Simulation summary

When a-SiO2/largely crystalline HfO2 with a layer of (Po,Ga)Ox, Po:Ga = 75:25 is calculated with DFT-r2SCAN (remark: a learned potential made the glass), the added thickness is 2.873 Å and the energy per cation with respect to the bulk crystalline oxide is 0.011 eV.
When amorphous SiO2/largely crystalline HfO2 with a layer of Rb oxide is calculated with DFT-r2SCAN (remark: a learned potential made the glass), the added thickness is 2.868 Å and the energy per cation with respect to the bulk crystalline oxide is -1.716 eV.
When amorphous SiO2/largely crystalline HfO2 with an oxide layer of 75% Ba and 25% Po is calculated with DFT-r2SCAN (remark: a learned potential made the glass), the added thickness is 3.170 Å and the energy per cation with respect to the bulk crystalline oxide is -1.190 eV.